Formula; Case; Method; Remark; Result
bare rutile SnO₂(110); ordered monolayer of the carboxylic acid C7H6O2 (R-COOH → RCOO* + H*, R = phenyl, H* on a surface anion), coverage 2.33 molecules nm⁻², 1 per surface cell; optB88-vdW on rev-vdW-DF2 geometries; "this kind of calculation missed its lab check; sensitive to the slab's thickness; such changes were mostly too negative"; ΔWF upon coating (vacuum-level offset, band bending not included) -2.48 eV
clean MgO(100) surface; ordered monolayer of the thiol C12H26S (R-SH → RS* + H*, R = dodecyl, H* on a surface anion), coverage 4.55 molecules nm⁻², 2 per surface cell; BEEF-vdW on rev-vdW-DF2 geometries; "this kind of calculation missed its lab check; such changes were mostly too negative; protons moved, so the layer isn't quite the equation's product"; ΔWF upon coating (vacuum-level offset, band bending not included) 0.58 eV
(110) face of bare tantalum; ordered monolayer of the thiol C12H10S (R-SH → RS* + ½ H2, R = biphenyl-4-yl), coverage 5.21 molecules nm⁻², 2 per surface cell; BEEF-vdW on rev-vdW-DF2 geometries; "this kind of calculation missed its lab check; such changes were mostly too negative"; work function shift relative to the uncoated surface -2.04 eV
(111) face of bare nickel; ordered monolayer of the thiol C10H5F17S (R-SH → RS* + ½ H2, R = 1H,1H,2H,2H-perfluorodecyl), coverage 2.75 molecules nm⁻², 1 per surface cell; optB88-vdW on rev-vdW-DF2 geometries; "this kind of calculation missed its lab check; such changes were mostly too negative; noisy by about 0.05 eV"; work function shift relative to the uncoated surface -0.02 eV
(111) face of bare aluminum; ordered monolayer of the sulfonic acid C18H38O3S (R-SO3H → RSO3* + ½ H2, R = octadecyl), coverage 4.15 molecules nm⁻², 2 per surface cell; rev-vdW-DF2; "this kind of calculation missed its lab check; such changes were mostly too negative; a thicker slab binds a little more weakly"; work function shift relative to the uncoated surface -1.07 eV
bare TiN(100); ordered monolayer of the sulfonic acid C4H10O3S (R-SO3H → RSO3* + ½ H2, R = butyl), 3.2 molecules per nm², 2 per cell; BEEF-vdW on rev-vdW-DF2 geometries; "this kind of calculation missed its lab check; such changes were mostly too negative"; work function shift relative to the uncoated surface 0.98 eV
bare tetragonal SrTiO3(001), TiO2-ended; ordered monolayer of the amine C18H39N (R-NH2 → RNH2*, R = octadecyl), coverage 3.3 molecules nm⁻², 1 per surface cell; BEEF-vdW on rev-vdW-DF2 geometries; "this kind of calculation missed its lab check; such changes were mostly too negative"; ΔWF upon coating (vacuum-level offset, band bending not included) -2.09 eV
(111) face of bare iridium; ordered monolayer of the thiol C6HF5S (R-SH → RS* + ½ H2, R = pentafluorophenyl), coverage 3.14 molecules nm⁻², 2 per surface cell; rev-vdW-DF2; "this kind of calculation missed its lab check; such changes were mostly too negative; a ring has leant over, and binds through its carbons"; work function shift relative to the uncoated surface -0.41 eV
bare Pt(111); ordered monolayer of the carboxylic acid C12H22O2 (R-COOH → RCOO* + ½ H2, R = undec-10-enyl), 5 molecules per nm², 1 per cell; r2SCAN+rVV10 on rev-vdW-DF2 geometries; "this kind of calculation missed its lab check; such changes were mostly too negative"; work function shift relative to the uncoated surface -1.78 eV
(100) face of bare copper; ordered monolayer of the carboxylic acid C7H5F9O2 (R-COOH → RCOO* + ½ H2, R = 1H,1H,2H,2H-perfluorohexyl), coverage 2.25 molecules nm⁻², 1 per surface cell; optB88-vdW on rev-vdW-DF2 geometries; "this kind of calculation missed its lab check; such changes were mostly too negative; noisy by about 0.05 eV"; work function shift relative to the uncoated surface 0.03 eV
Si(110), with one H on each top Si atom; ordered monolayer of the alkyne C14H26 (Si-H* + R-C≡CH → Si-CH=CHR*, R = dodecyl), 4.79 molecules per nm², 2 per cell; r2SCAN+rVV10 on rev-vdW-DF2 geometries; "this kind of calculation missed its lab check; such changes were mostly too negative"; ΔWF upon coating (vacuum-level offset, band bending not included) -1.09 eV
(111) face of bare silver; ordered monolayer of the carboxylic acid C12H25NO2 (R-COOH → RCOO* + ½ H2, R = 11-aminoundecyl), coverage 3.97 molecules nm⁻², 2 per surface cell; rev-vdW-DF2; "this kind of calculation missed its lab check; such changes were mostly too negative"; work function shift relative to the uncoated surface -0.97 eV
(110) face of bare tungsten; ordered monolayer of the thiol C6HF5S (R-SH → RS* + ½ H2, R = pentafluorophenyl), coverage 4.04 molecules nm⁻², 2 per surface cell; r2SCAN+rVV10 on rev-vdW-DF2 geometries; "this kind of calculation missed its lab check; such changes were mostly too negative"; work function shift relative to the uncoated surface -0.21 eV
bare TiC(100); ordered monolayer of the phosphonic acid C8H19O3P (R-PO(OH)2 → RPO3H* + ½ H2, R = octyl), 3.06 molecules per nm², 2 per cell; rev-vdW-DF2; "this kind of calculation missed its lab check; such changes were mostly too negative"; work function shift relative to the uncoated surface -0.22 eV
clean RuAl(110) surface; ordered monolayer of the thiol C18H38S (R-SH → RS* + ½ H2, R = octadecyl), coverage 3.99 molecules nm⁻², 1 per surface cell; rev-vdW-DF2; "this kind of calculation missed its lab check; r2SCAN+rVV10's magnetism here may be an artefact; such changes were mostly too negative"; work function shift relative to the uncoated surface -1.24 eV
hydroxylated α-Al₂O₃(11̄02) surface, 4.1 terminal OH groups and 4.1 bridging OH groups per nm²; ordered monolayer of the aminosilane C8H21NSi (O-H* + R-SiMe2(NMe2) → O-SiMe2R* + HNMe2, R = butyl), coverage 2.74 molecules nm⁻², 2 per surface cell; BEEF-vdW on rev-vdW-DF2 geometries; "this kind of calculation missed its lab check; such changes were mostly too negative"; ΔWF upon coating (vacuum-level offset, band bending not included) 0.23 eV
(111) face of bare gold; ordered monolayer of the carboxylic acid C13H23F3O2 (R-COOH → RCOO* + ½ H2, R = 12,12,12-trifluorododecyl), coverage 3.92 molecules nm⁻², 2 per surface cell; rev-vdW-DF2; "this kind of calculation missed its lab check; such changes were mostly too negative; without the herringbone reconstruction"; work function shift relative to the uncoated surface 0.50 eV
clean NiAl(110) surface; ordered monolayer of the carboxylic acid C12H22O2 (R-COOH → RCOO* + ½ H2, R = undec-10-enyl), coverage 3.46 molecules nm⁻², 2 per surface cell; BEEF-vdW on rev-vdW-DF2 geometries; "this kind of calculation missed its lab check; such changes were mostly too negative"; work function shift relative to the uncoated surface -1.30 eV
(101̄0) face of bare ruthenium; ordered monolayer of the thiol C12H26S (R-SH → RS* + ½ H2, R = dodecyl), coverage 4.36 molecules nm⁻², 1 per surface cell; optB88-vdW on rev-vdW-DF2 geometries; "this kind of calculation missed its lab check; such changes were mostly too negative; noisy by about 0.05 eV"; work function shift relative to the uncoated surface -1.07 eV
bare RuO2(110); ordered monolayer of the alcohol C4H10O (R-OH → RO* + H*, R = butyl, H* on a surface anion), 3.4 molecules per nm², 2 per cell; rev-vdW-DF2; "this kind of calculation missed its lab check; r2SCAN+rVV10's magnetism here may be an artefact; such changes were mostly too negative; without spin, though the layer may be magnetic"; work function shift relative to the uncoated surface -0.62 eV
clean GaN(101̄0) surface; ordered monolayer of the thiol C6H6S (R-SH → RS* + H*, R = phenyl, H* on a surface anion), coverage 4.06 molecules nm⁻², 2 per surface cell; optB88-vdW on rev-vdW-DF2 geometries; "this kind of calculation missed its lab check; such changes were mostly too negative"; ΔWF upon coating (vacuum-level offset, band bending not included) -0.69 eV
pristine m-ZrO₂(001); ordered monolayer of the carboxylic acid C11H5F17O2 (R-COOH → RCOO* + H*, R = 1H,1H,2H,2H-perfluorodecyl, H* on a surface anion), coverage 1.86 molecules nm⁻², 1 per surface cell; BEEF-vdW on rev-vdW-DF2 geometries; "this kind of calculation missed its lab check; such changes were mostly too negative; the surface may rebuild to a lower form; includes a rearrangement of the surface"; ΔWF upon coating (vacuum-level offset, band bending not included) -0.44 eV
bare rutile TiO₂(110); ordered monolayer of the phosphonic acid C11H25O4P (R-PO(OH)2 → RPO3H* + H*, R = 11-hydroxyundecyl, H* on a surface anion), coverage 2.61 molecules nm⁻², 1 per surface cell; optB88-vdW on rev-vdW-DF2 geometries; "this kind of calculation missed its lab check; sensitive to the slab's thickness; such changes were mostly too negative"; ΔWF upon coating (vacuum-level offset, band bending not included) -0.42 eV
pristine (101̄0) surface of wurtzite ZnO; ordered monolayer of the thiol C11H24OS (R-SH → RS* + H*, R = 11-hydroxyundecyl, H* on a surface anion), coverage 3.98 molecules nm⁻², 2 per surface cell; BEEF-vdW on rev-vdW-DF2 geometries; "this kind of calculation missed its lab check; such changes were mostly too negative"; ΔWF upon coating (vacuum-level offset, band bending not included) -0.81 eV